[DFT (r2SCAN)] MgCd2Te3 in #36, -1.5% strain applied along the [001] axis: softest optical mode frequency at q = 0 (negative if unstable) = 30.35 cm^-1, average high-frequency dielectric constant = 6.344, directionally averaged long-wavelength refractive index = 2.519
[PET-OMAD-S (machine-learned potential)] In4PBiSb2 in #160: softest optical mode frequency at q = 0 (negative if unstable) = 24.97 cm^-1
[DFT (r2SCAN)] PdNi2Ga in #123, +0.8% (110) biaxial strain: softest optical mode frequency at q = 0 (negative if unstable) = 120.0 cm^-1
[DFT-PBEsol] In5As2Sb3 in R3m, +1.5% biaxial strain in the (11-20) plane, other dimensions held: softest optical mode frequency at q = 0 (negative if unstable) = 25.96 cm^-1
[DFT (r2SCAN)] ordered Cd0.4Zn0.6O in #8, -2.4% strain applied along the [100] axis: softest optical mode frequency at q = 0 (negative if unstable) = 51.33 cm^-1
[r²SCAN+D4] CsKRb2Na4Te4 in I4mm: softest optical mode frequency at q = 0 (negative if unstable) = 45.32 cm^-1, average high-frequency dielectric constant = 3.888, directionally averaged long-wavelength refractive index = 1.972, signed birefringence (n_ε − n_ω) = -0.016
[DFT (LDA)] CdZn2Se3 in #156, at 4.5 GPa: softest optical mode frequency at q = 0 (negative if unstable) = 29.81 cm^-1
[PET-OMat-S (machine-learned potential)] LiFeF6 in R-3, +3.6% shear strain between [0001] and [11-20]: softest optical mode frequency at q = 0 (negative if unstable) = 90.73 cm^-1
[DFT-PBEsol] CrB-type yttrium monosilicide: softest optical mode frequency at q = 0 (negative if unstable) = 151.0 cm^-1
[EAM (force field)] ZrAgCu4 in #216: softest optical mode frequency at q = 0 (negative if unstable) = 80.83 cm^-1
[DFT-PBEsol] CdZnS2 in Pmn21: softest optical mode frequency at q = 0 (negative if unstable) = 48.23 cm^-1
[MACE-MPA-0 (machine-learned potential)] ordered GaP0.6As0.2Sb0.2 in #160: softest optical mode frequency at q = 0 (negative if unstable) = 40.52 cm^-1
[DFT-PBEsol] RbNa2As in Fm-3m: softest optical mode frequency at q = 0 (negative if unstable) = 79.65 cm^-1
[DFT-PBEsol] RbCaH2F in P4/mmm, +1.6% uniaxial strain along [100]: softest optical mode frequency at q = 0 (negative if unstable) = 58.55 cm^-1, average high-frequency dielectric constant = 2.885, directionally averaged long-wavelength refractive index = 1.698
[DFT (r2SCAN)] KNa2Au3P2 in #166, +1.5% shear deformation between [1-100] and [0001]: softest optical mode frequency at q = 0 (negative if unstable) = 27.64 cm^-1
[PET-OMAD-S (machine-learned potential)] AgCu2AsTe4 in #121: softest optical mode frequency at q = 0 (negative if unstable) = 31.39 cm^-1
[DFT (r2SCAN)] ordered Cd0.5Hg0.5Se in #122: softest optical mode frequency at q = 0 (negative if unstable) = 22.14 cm^-1
[r²SCAN+D4] CsLiSeO4 in #216: softest optical mode frequency at q = 0 (negative if unstable) = -72.83 cm^-1, average high-frequency dielectric constant = 2.332, directionally averaged long-wavelength refractive index = 1.527, signed birefringence (n_ε − n_ω) = 0.000
[DFT-PBEsol] ordered Rb0.5Cs0.25K0.25AgS in #12, +2% (100) biaxial strain: softest optical mode frequency at q = 0 (negative if unstable) = 45.85 cm^-1
[DFT-PBEsol] ordered Hf0.5Ti0.5C in #59: softest optical mode frequency at q = 0 (negative if unstable) = 151.6 cm^-1, EPC constant λ = 0.210, electron mean free path at 300 K = 18.54 nm
[PET-OMAD-S (machine-learned potential)] Ca4PbTe5 in #139, +5.4% shear deformation between [100] and [001]: softest optical mode frequency at q = 0 (negative if unstable) = 25.04 cm^-1
[DFT (r2SCAN)] magnesium boron nitride (Mg3BN3) in #123, -2% (001) biaxial strain: softest optical mode frequency at q = 0 (negative if unstable) = 152.5 cm^-1, directionally averaged lattice thermal conductivity κ_L at 300 K = 25.08 W/m-K, lattice thermal conductivity perpendicular to the c axis at 300 K = 28.59 W/m-K, lattice thermal conductivity (κ_xx + κ_yy + κ_zz)/3 at 300 K with one isotope per element = 26.01 W/m-K
[SevenNet-l3i5 (machine-learned potential)] CaGa2S2Se2 in #66, in the unit cell of SrGa2S2Se2: softest optical mode frequency at q = 0 (negative if unstable) = 33.26 cm^-1
[DFT (r2SCAN)] AgHg2AlTe4 in #121, at 1.5 GPa: softest optical mode frequency at q = 0 (negative if unstable) = 19.01 cm^-1